When Sn on Zn's site next to a vacancy of O in wurtzite ZnO in P63mc (charge +2, atom: Zn with 3 O at 1.90 to 1.92 Å, 2.2 Å from the defect) is calculated with PBEsol ΔSCF on r2SCAN geometries (remark: such values missed their lab check, which had only other elements), the E$_{B}$(Zn 2p) − E$_{B}$(Zn 2p, perfect crystal) is 1.38 eV. When Os on Al's site in alpha-Al2O3 in R-3c (net spin 3 μB at charge +2 and 2 μB at charge +1) is calculated with hybrid DFT (HSE06), the (+2/+1) double donor level above the valence band is 2.26 eV and the (+2/+1) double donor level below the conduction band is 5.85 eV. When Ti substituting for Ta in amorphous Ta$_{50}$C$_{25}$N$_{25}$ (mean across local environments, one per site) is calculated with RPBE on r2SCAN geometries (remark: not checked against measurements; a learned potential made the glass), the formation energy of the substitutional atom, bulk Ti and Ta references is -0.76 eV. We ran PBE0-D3(BJ)//ωB97X-D3(BJ) on the gas-phase dissociation CoCl2(py) → CoCl2 + pyridine (py: pyridine) (remark: not checked against measurements) and found that its bond dissociation energy (BDE) at 0 K is 1.34 eV. We ran LAK on r2SCAN geometries on an O atom (bonded to 1 In and 2 Zn; 1.63 Å from the defect) at interstitial H (charge -1; as a hydroxyl; nearest metals In at 2.4 Å, Zn at 2.5 Å, Ga at 2.6 Å, Zn at 2.9 Å and In at 3.0 Å) in amorphous InGaZnO$_{4}$ (a-InGaZnO$_{4}$) (remark: such values missed their lab check; a learned potential made the glass; the structure isn't a minimum in HSE06; it may ionize in a larger cell; metals trap two of the electrons, and in HSE06 such forms are almost never as stable as charge +1; the sign means little, as η is near 1) and found that its oxygen-17 quadrupolar coupling C_Q is -2.28 MHz. We ran DFT (r2SCAN) on a Ga atom (with a share of the trapped electrons; neighbours O at 1.86, 1.88 and 1.90 Å; nearest metal Ga at 2.52 Å; 1.61 Å from the defect) at an O vacancy (charge 0; the missing O was bonded to 3 Ga; nearest metals Ga at 1.6 Å, Ga at 1.7 Å, Ga at 2.4 Å, Ga at 2.8 Å and Ga at 3.2 Å) in amorphous 1:4:1 indium-gallium-zinc oxide (remark: a learned potential made the glass) and found that its change in s-orbital occupation in the atomic sphere relative to the same atom in the defect-free structure is 0.06. We ran rev-vdW-DF2 on the dissociation of adsorbed PO into adsorbed O and P on Ir(111) (remark: not checked against measurements) and found that its reaction energy at infinite separation of the adsorbed species is 0.29 eV. When N-substituted t-phase Hf$_{0.5}$Zr$_{0.5}$O$_{2}$ (space group P42/nmc), 3.12% of anion sites N, 1.56% of O sites vacant for charge compensation (epitaxially strained to the (001) plane of the polar phase at 0% biaxial strain, in its own lowest-energy orientation, single Hf$_{16}$Zr$_{16}$O$_{61}$N$_{2}$ SQS) is calculated with r2SCAN+rVV10 (remark: the tetragonal cell is distorted, and is tetragonal only on average), the effective coordination number of Hf is 6.4, the mean bond length at Hf sites is 2.127 Å, the effective coordination number of Zr is 6.4, the mean bond length at Zr sites is 2.150 Å, the effective coordination number of O is 3.2 and the mean bond length at O sites is 2.137 Å. When gaseous SiPhF3 (name: trifluoro(phenyl)silane) is calculated with ωB97M-V without VV10//ωB97X-D3(BJ) (remark: not checked against measurements), the mean static electronic polarizability ⟨α⟩ is 13.3 Å3. We ran transition-state theory on ωB97M-V//r2SCAN+rVV10 on the reaction N-H* + Ru(dmpd)2 → N-Ru(dmpd)* + Hdmpd (Ru(dmpd)2 = bis(2,4-dimethylpentadienyl)ruthenium) at a full inhibitor layer of acetic acid (bound by AcOH + NH2* → C2H3O2* + NH3; 4.3 per nm²), less one molecule per cell, on amorphous Si3N4 with 4.3 NH2 and 4.3 NH per nm² (1.16 nm² cell, gas at 10 Pa) (remark: not checked against measurements; a spectator ligand has slipped on or left its metal; its edge-sharing tetrahedra may be unusually reactive; one patch of a glass that a learned potential made; the slab has a lower form; with estimated vibrations) and found that its log10 of the net rate per site in s⁻¹ at 150 °C, for this reaction in the absence of competing ones is -29.4, its log10 of the net rate per site in s⁻¹ at 250 °C, for this reaction in the absence of competing ones is -24.2 and its log10 of the net rate per site in s⁻¹ at 350 °C, for this reaction in the absence of competing ones is -20.6. When Ni(CO)$_{4}$* → Ni(CO)$_{3}$* + CO* on the Ni/Si-terminated NiSi(010) surface (b < a < c) is calculated with harmonic transition-state theory on rev-vdW-DF2 (remark: this method missed its lab check on barriers; it probably has a faster way to split), the log10 of the forward rate constant in s⁻¹ at 200 °C is 10.1, the log10 of the forward rate constant in s⁻¹ at 300 °C is 10.6, the log10 of the forward rate constant in s⁻¹ at 400 °C is 10.9, the log10 of the reverse rate coefficient in s⁻¹ per surface site at 300 °C, for unit coverages of the reacting species is 2.6 and the log10 of the reactive sticking coefficient at 300 °C is 0.0. When gaseous W(NtBu)(NMe2)2⁻ (anion of: (tert-butylimido)bis(dimethylamido)tungsten) is calculated with ωB97M-V//ωB97X-D3(BJ), the multiplicity of the most stable spin state is 2. When a 2-atom Sb cluster on bare distorted cubic TaN(100) (most stable of the structures adsorbed flat) is calculated with DFT (PBEsol) (remark: a soft, vacancy-free slab, unlike the real crystal), the minimum intra-cluster Sb-Sb bond length is 2.85 Å, the minimum distance to surface Ta atoms is 2.92 Å, the net atomic charge summed over the cluster, Bader method is -0.69 e, the cluster-projected net spin moment, Hirshfeld scheme is 0.0 μB and the cluster/support interaction energy with the isolated cluster kept at its adsorbed geometry (positive for attraction) is 4.21 eV. We ran r2SCAN on r2SCAN+rVV10 geometries on one H2 molecule in non-crystalline sp² BN (single-cell bottleneck in a ring containing 7 boron and 7 nitrogen atoms, center-to-nearest-atom distance 2 Å in the pristine glass, closest approach 1.93 Å between H and N) (remark: not checked against measurements; the glass is a bond-switching model; for the intact gas, which may also react with the glass) and found that its activation energy for permeation, from the gas phase to the top of the easiest path through the glass is 1.60 eV and its E$_{a}$ for diffusion (highest transition state on the easiest route through the glass vs. the most stable site) is 1.69 eV. We ran HSE06 ΔSCF on r2SCAN geometries on an O atom (of a hydroxyl; neighbours In at 2.13 Å (which has 5 O), In at 2.26 Å (6 O), In at 2.56 Å (6 O); H at 0.979 Å; 0.98 Å from the defect) at interstitial H (charge -1; as a hydroxyl; nearest metals In at 2.7 Å, In at 2.7 Å, Ga at 2.9 Å, In at 3.0 Å and In at 3.0 Å) in a-InGaO (In:Ga = 1:1) (remark: a learned potential made the glass; metals trap two of the electrons, and in HSE06 such forms are almost never as stable as charge +1; without the cell's charged background, about 0.2 eV higher per unit of positive charge) and found that its oxygen 1s core-level binding energy minus its mean value in the film without defects is 1.04 eV. We ran B2GP-PLYP-D3(BJ)//ωB97X-D3(BJ) on gaseous RuS3⁻ (doublet, anion of: ruthenium trisulfide) (remark: spin-contaminated) and found that its E$_{el}$(quartet) − E$_{el}$(doublet) is 0.22 eV. We ran DFT (PBEsol) on substitutional O (O_Al) in the off-centre configuration in platinum dialuminide in #225 (remark: not checked against measurements; a host atom left its site as it relaxed) and found that its ΔE$_{f}$ relative to the most stable O site (Pt-rich limit set by E$_{f}$ = 0 for a native defect) is 2.19 eV, its ΔE$_{f}$ relative to the most stable O site (Al-rich limit set by E$_{f}$ = 0 for a native defect) is 3.98 eV and its formation energy relative to the most stable O site, at the midpoint of the chemical potential range is 3.08 eV. When Mn on Ga's site at the antiphase boundary on (110) in GaP in F-43m (after sliding sideways from the ideal structure, charge -1) is calculated with HSE06 on r2SCAN geometries (VASP) (remark: not checked against measurements; the reference site may not be converged), the segregation energy at the site closest to the fault plane (negative = bound) is 0.529 eV and the ΔE$_{seg}$ (most favorable site near the fault, negative = segregation favored) is -0.133 eV. We ran optB88-vdW//rev-vdW-DF2 on bond cleavage in adsorbed SiCl$_{2}$I$_{2}$ yielding SiClI$_{2}$* + Cl* on the Mo/Si termination of tetragonal MoSi$_{2}$(110) (remark: the same calculation in rev-vdW-DF2 missed its lab check) and found that its E$_{a}$ from the adsorbed reactant is 0.29 eV and its E$_{TS}$ relative to the gas-phase reactant is -2.50 eV. We ran ωB97X-D3(BJ) on gaseous GaMe(OH)2⁻ (doublet, anion of: dihydroxo(methyl)gallium) and found that its minimum hydroxo ligand spin population (Hirshfeld) is 0.07 and its maximum Hirshfeld spin population on a single hydroxo ligand is 0.09. When attack by H$_{3}$PO$_{4}$(aq) on the SiON model cluster Si(OSiH$_{3}$)$_{2}$(NH$_{2}$)-NHSiH$_{3}$ with rupture of the Si–N bond (3 extra explicit H2O, [etchant] = 1 M, associative pathway) is calculated with B3LYP-D4/C-PCM (remark: this method missed its lab check; probably overstates the barrier, as another protonated group would leave first; ωB97M-V's Si-N barriers are far below those from measured etch rates), the increase in Gibbs energy at 25 °C across the pair of points setting the barrier in ωB97M-V is 19.6 kJ/mol. We ran r2SCAN+rVV10//rev-vdW-DF2 on the reaction N(CH3)2* → CH3NCH2* + H* on Al/Ni-terminated NiAl(110) (remark: not checked against measurements) and found that its reaction energy at infinite separation of the adsorbed species is 0.04 eV. We ran HSE06+rVV10 on r2SCAN+rVV10 geometries on one Ti adatom on unsupported monolayer graphene bearing a divacancy in the 555-777 configuration (remark: the same calculation in r2SCAN+rVV10 missed its lab check) and found that its −ΔE$_{ads}$ at the most stable site, relative to the free atom is 3.74 eV, its E$_{TS}$ − E$_{free}$ atom for penetration through the sheet is 0.44 eV, its energy at the most stable site relative to an adatom on the pristine sheet is -2.40 eV and its transition-state energy for passing through the sheet, relative to an adatom on the pristine sheet is 1.78 eV. When a Ge–Si defect pair ($\mathrm{Ge_{Si}}$–$\mathrm{Si_{i}}$) in silicon (charge -1, spin 1/2, about Cs symmetry, nucleus: Si with 3 Si at 2.29 to 2.47 Å and 1 Ge at 2.50 Å, part of the defect, 2.5 Å from the atom with the most spin) is calculated with r2SCAN on HSE06 geometries (remark: probably depends on the cell's size; sensitive to the k-mesh; the isotropic part lacks core polarization), the Si-29 contact hyperfine constant is -24.1 MHz and the A$_{dip}$(²⁹Si) (A∥ = A$_{iso}$ + 2A_dip) is -15.3 MHz.